Computed values

formula; system; theory; remark; result
monoclinic Hf0.5Zr0.5O2, space group P21/c, with Al on 12.5% and W on 6.25% of cation sites; zero external stress, random alloy modelled by one Hf13Zr13Al4W2O64 SQS; LDA; not checked against measurements; "smallest pseudocubic lattice constant 5.022 angstrom; length of the middle pseudocubic axis 5.072 angstrom; longest edge of the pseudocubic cell 5.235 angstrom"
the reaction AlH(CH3)Cl* → AlH(CH3)* + Cl* on Al-terminated γ-TiAl(110); -; RPBE//rev-vdW-DF2; -; "activation energy (E_a) relative to the adsorbed reactant state 0.24 eV; transition-state level on the energy profile, with the gas-phase reactant as zero -0.95 eV"